crystal	symmetry	system	expt.	functional	remark	result
CaZn2P2	P-3m1, No. 164	-	-	HSE06 hybrid DFT	-	calculated direct gap E_g^dir 1.88 eV; crystallographic density D_x 4.01 g cm⁻³; E_compound − E_competing phases -108 meV per atom
zinc(II) sulfide (ZnS)	F-43m, No. 216	temperature: 300, mass of: Zn, mass: 24.3	-	Boltzmann equation in PET-MAD, on a structure that the potential relaxed and DFT didn't, with Zn's mass set to 24.3	-	κ_C/(κ_P + κ_C) at T = 300 K (MLIP-based phonon BTE, mass substitution on one element) 1.00 %; 4ph share of the total scattering rate of heat-carrying phonons at 300 K (phonon BTE with an ML potential, mass substitution on one element) 14.0 %; mean free path above which phonons carry half of the heat at 300 K (Boltzmann transport equation, machine-learned potential, altered mass for one element) 109.2 nm; a-axis lattice thermal conductivity at 300 K (BTE, machine-learned potential, atomic mass of one element modified) 45.99 W/mK; lattice thermal conductivity along the b axis at 300 K from the Boltzmann transport equation using a machine-learning potential with the atomic mass of one element changed 45.99 W/mK; lattice thermal conductivity along the c axis at 300 K (BTE, machine-learning potential) with the atomic mass of one element changed 45.99 W/mK
KSrNb2O6	P4/mmm, No. 123	-	-	r2SCAN meta-GGA	-	spin polarization of the current (negative for minority spin) 0.00 %; minimum plasma frequency over all directions 3.79 eV; ħω_p (largest principal component) 3.89 eV; electron mean free path–resistivity product λρ_0 21.0 10⁻¹⁶ Ω m²; ρ_0λ along the optimal transport axis 20.3 10⁻¹⁶ Ω m²; worst-axis ρλ product 21.4 10⁻¹⁶ Ω m²
SrLa2O4	Fd-3m, No. 227	temperature: 900, carriers: electrons, doping: 19	-	r2SCAN meta-GGA	-	ratio of the maximum n-type power factor along the best axis to the worst-axis power factor at the same carrier concentration (AMSET, 900 K) 1.0; peak n-type ZT at 900 K with an assumed lattice thermal conductivity 0.28; electron deformation potential 2.3 eV; high-frequency dielectric constant used as input to AMSET 3.6; low-frequency dielectric constant used as input to AMSET 16.8; effective polar-mode energy E_po 59 meV
MgNi2F6	P-31m, No. 162	-	-	r2SCAN+U	the magnetic order is undecided	maximum on-site magnetic moment 1.75 μB; saturation magnetisation μ_0M_s 0.00 T; lowest energy among non-FM spin configurations, referenced to FM 0.0 meV per magnetic atom
SrZr(BO3)2	R-3, No. 148	-	-	HSE06 hybrid DFT	-	calculated E_g 6.5 eV
Pd2Cu5Ga	Pbam	-	-	r2SCAN meta-GGA	-	shear modulus of elasticity 64 GPa; modulus of elasticity 171 GPa
Ca2ZnN2	I4/mmm	-	-	r2SCAN meta-GGA	-	net magnetization 0.0 μB per atom
copper iodate (Cu(IO3)2)	P21, No. 4	-	-	Boltzmann equation in r2SCAN+U	without scattering by spins	lattice thermal conductivity anisotropy κ_max/κ_min at 300 K (r2SCAN+U, BTE) 1.83; κ_lat along the lowest-conductivity axis (T = 300 K, BTE, r²SCAN+U) 1.19 W/mK; orientation-averaged phonon thermal conductivity at T = 300 K from r²SCAN+U Boltzmann transport calculations 1.61 W/mK; average lattice thermal conductivity at 300 K for a grain size of 50 nm (r2SCAN+U) 1.2 W/mK
BaIn2Te4	Cccm, No. 66	-	-	a photodiode's simulation (drift-diffusion, with HSE06's gap and AMSET on r2SCAN's bands)	-	photodiode 3 dB bandwidth 1.06 GHz; bandwidth-efficiency product 0.01 GHz; saturation photocurrent density 194.9 A/cm²; QE (λ = 670 nm) 1 %
MgCd7Te8	F-43m	-	-	HSEsol	-	calculated E_g 1.7 eV
Nb2CuSi2	C2/m	(112) surface	-	r2SCAN+rVV10	-	work function 4.7 eV
Ti6Sn2O	I4/mmm, No. 139	(110) surface plane	-	r2SCAN meta-GGA	-	work function 3.5 eV
2H-indium(II) selenide	P63/mmc, No. 194	-	InSe (phase not stated): hole mobility 5 cm²/(V s)	AMSET without the carriers' screening of phonons (r2SCAN's bands fitted to HSE06's, with spin-orbit coupling)	-	μ_h (AMSET, 300 K) 105 cm²/Vs; AMSET-calculated p-type power factor maximized over carrier concentration at 300 K 5.9 μW/(cm K²); Seebeck coefficient calculated with AMSET at 300 K and a hole concentration of 10¹⁹ cm⁻³ 235 μV/K; ZT_max (p-type, T = 300 K, κ_ph assumed) 0.16; AMSET-calculated p-type mobility at 300 K along the axis with the second-highest mobility 23 cm²/Vs; polar optical phonon scattering rate of holes in the pure crystal at 300 K 51.3 per ps
MgCdZn2O4	Pc, No. 7	-	-	HSE06 hybrid DFT	-	calculated direct gap E_g^dir 2.60 eV; crystallographic density D_x 5.35 g cm⁻³; E_compound − E_competing phases 31 meV per atom
CuNi3O6	R3, No. 146	-	-	r2SCAN meta-GGA	-	width of the energy window where the principal components of Re ε differ in sign 0.00 eV; CIE 1976 a,b chroma 5; perceptual lightness L* 75; a* (CIE 1976 L*a*b*) -4; CIELAB b* 2; planar-surface α_s 53 %
Rh3Te2	Cmcm, No. 63	-	-	r2SCAN meta-GGA	-	calculated E_g 0.0 eV
Y3Cu2	P4/mbm	spin-orbit: if heavy	-	r2SCAN meta-GGA	-	logarithmic average phonon frequency ω_log 11.5 meV; clean-limit London penetration depth (r2SCAN, with any spin-orbit correction) 86 nm; coherence length ξ of the defect-free superconductor from r2SCAN, with any correction for spin-orbit interaction 241 nm; spread of the SC gap Δ(k) over the FS (r2SCAN, incl. any SOC correction) 34 %; λ⟨ω²⟩ (r2SCAN, with any SOC correction) 93 meV²
KLaTe2	R-3m	-	-	HSEsol	-	calculated E_g 2.1 eV
ordered Cd0.25Zn0.75O	P-43m, No. 215	temperature: 300, mass of: Cd, mass: 24.3	-	Boltzmann equation in the hybrid HSE06, with Cd's mass set to 24.3	-	average lattice thermal conductivity at 300 K from the Boltzmann transport equation (HSE06, mass of one element changed) 27.31 W/mK; κ_L along the highest-κ_L direction with one element's mass modified (BTE, HSE06, 300 K) 27.31 W/mK; HSE06 Boltzmann-transport lattice thermal conductivity κ_l along the poorest-conducting direction at 300 K after mass substitution on one element 27.31 W/mK; κ_L,max/κ_L,min at 300 K (HSE06 phonon BTE, mass of one element altered) 1.00; mean lattice thermal conductivity κ_l at 300 K from HSE06 Boltzmann transport, with all elements monoisotopic and one assigned a different mass 28.93 W/mK; average phonon linewidth-to-frequency ratio at 300 K from the HSE06 Boltzmann transport equation with the mass of one element altered 1.37 %
ordered Hg0.25Zn0.75Te	I-42m, No. 121	temperature: 300, mass of: Hg, mass: 65.4	-	Boltzmann equation in r2SCAN, with Hg's mass set to 65.4	-	average lattice thermal conductivity at 300 K (BTE, r2SCAN) with the atomic mass of one element changed 6.06 W/mK; largest principal value of the r2SCAN BTE lattice thermal conductivity tensor at 300 K with the mass of one element artificially altered 6.21 W/mK; lattice thermal conductivity along the least conductive direction at 300 K (BTE, r2SCAN, one element's atomic mass modified) 5.75 W/mK; lattice thermal conductivity anisotropy κ_max/κ_min at 300 K with one element's mass changed (BTE, r2SCAN) 1.08; orientationally averaged lattice thermal conductivity κ_l at 300 K with monoisotopic elements and mass substitution on one species (Peierls–Boltzmann equation, r2SCAN) 6.15 W/mK; mean relative phonon linewidth at 300 K (BTE, r2SCAN, one element's mass changed) 1.52 %
Sr2CaAs2	Ibam, No. 72	(010) surface plane	-	r2SCAN+rVV10	-	surface energy 0.6 J/m^2
InCrTeO6	P-31c	-	-	Boltzmann equation in the hybrid HSE06	-	κ_C/(κ_P + κ_C) at 300 K (phonon BTE, HSE06) 1.87 %; average phonon linewidth-to-frequency ratio at 300 K from the Boltzmann transport equation with HSE06 0.78 %
BiIn2Se4	Imma, No. 74	-	-	Eliashberg theory (on r2SCAN's linear response, with PBEsol's spin-orbit correction)	-	electronic heat capacity coefficient calculated with r2SCAN, after any correction for spin-orbit interaction 9.87 mJ/(mol K²); r2SCAN superconducting critical temperature from the anisotropic Eliashberg equations with any spin–orbit coupling (SOC) correction applied 5.7 K; EPC constant λ 1.13; isotropic Eliashberg T_c (r2SCAN, SOC-corrected where applicable) 5.6 K; spread of the SC gap Δ(k) over the FS (r2SCAN, incl. any SOC correction) 41 %; clean-limit London penetration depth (r2SCAN, with any spin-orbit correction) 98 nm